r²SCAN predicts that an O atom (bonded to 3 In and 1 Zn; 3.52 Å from the defect) at interstitial H (charge -1; as H on metal; nearest metals In at 1.8 Å, In at 2.0 Å, Ga at 3.0 Å, Ga at 3.0 Å and In at 3.1 Å) in InGaZnO₄ with an amorphous structure (remark: not checked against measurements; a learned potential made the glass; usually not the lowest form at this charge; includes a lasting rearrangement of the glass; without the cell's charged background, about 0.2 eV higher per unit of positive charge; with the core hole its sign may differ) has an initial-state O 1s binding energy relative to the average for oxygen in the defect-free film of 0.61 eV and an O 1s binding energy shift in the initial-state approximation, relative to the same atom without the defect of 0.35 eV.